r2SCAN+rVV10 predicts that the reaction Sn-O + NH3 → Sn-NH2 + H-O of one molecule with one Sn-O bond in amorphous ZnSnO3 (at one 2.03 Å bond picked as typical, with the attacked Sn bonded to 6 O, and the leaving O to 1 Zn and 2 Sn at angles of 106° and 128° to the bond, at the transition state) (remark: a learned potential made the glass; other bonds change too; a higher saddle may lie on the way) has a distance from the attacked Sn to the leaving O of 2.97 Å, a distance from the attacked Sn to the molecule's N of 2.08 Å, a distance from the molecule's N to the transferred H of 1.45 Å and a distance from the leaving O to the transferred H of 1.03 Å.